Computed values

Task: estimate the DFT-r2SCAN result for a neutral vacancy on the molybdenum sublattice (V(Mo)) (site 5 of 7) in W2Mo13 (#2) (Mo-rich limit, 30-atom supercell).
Answer: formation energy 3.32 eV

Q: What does revTPSS give for a neutral Ti vacancy in Ti2Nb3CN4 (P-6m2) (40-atom cell, from the pure elements) (remark: doubtful: it includes the strain energy of another functional's geometry)?
A: The formation energy is 3.92 eV.

Task: estimate the DFT-r2SCAN result for a neutral iron-on-nickel antisite defect (Fe(Ni)) (site 2 of 3) in FeNi5B6 (#38) (36-atom supercell, referenced to the pure elements).
Answer: formation energy -0.05 eV

Task: estimate the DFT-PBEsol result for a neutral vacancy on the silicon sublattice (V(Si)) (next to 1 Nb, 5 Si and 4 Ti) in HfTiNbSi6 (#8) (36-atom supercell, referenced to the pure elements).
Answer: formation energy 2.47 eV

Q: What does DFT-HSE06 give for a neutral vacancy on the gold sublattice (V(Au)) in LaPdAuSn2 (#129) (30-atom supercell, referenced to the pure elements) (remark: doubtful: it includes the strain energy of another functional's geometry)?
A: The formation energy is 1.15 eV.

Q: What does MACE-MPA-0 (machine-learned potential) give for a neutral vacancy on the titanium sublattice (V(Ti)) in ordered Zr0.75Ti0.25As (#156) (32-atom supercell, referenced to the pure elements)?
A: The formation energy is 1.99 eV.

Task: estimate the r²SCAN+rVV10 result for a neutral Te vacancy (site 4 of 9) in InSb5Te9 (P3m1) (45-atom cell, from the pure elements).
Answer: formation energy 1.60 eV

Task: estimate the DFT-r2SCAN result for a neutral In interstitial in Ti5In3 (Cmmm) (32-atom cell, In-rich).
Answer: formation energy 3.45 eV

Task: estimate the rVV10 result for neutral hydrogen in an interstitial position (H(i)) in Ga8Te4SeS3 (#6) (32-atom supercell, referenced to the pure elements).
Answer: formation energy 1.01 eV

Q: What does DFT-r2SCAN give for a neutral tantalum-on-ruthenium antisite defect (Ta(Ru)) (next to 4 Nb, 5 Ru and 4 Ta) in TiTaNbRu3 (#99) (24-atom supercell, referenced to the pure elements)?
A: The formation energy is 0.48 eV.

Q: What does DFT-r2SCAN give for a neutral calcium-on-palladium antisite defect (Ca(Pd)) (site 2 of 4) in Ca2MnPd9 (#123) (24-atom supercell, referenced to the pure elements)?
A: The formation energy is -0.27 eV.

Q: What does r²SCAN+rVV10 give for neutral oxygen in an interstitial position (O(i)) in La3Co2Sn7 (#10) (24-atom supercell, referenced to the pure elements) (remark: doubtful: it includes the strain energy of another functional's geometry)?
A: The formation energy is -3.79 eV.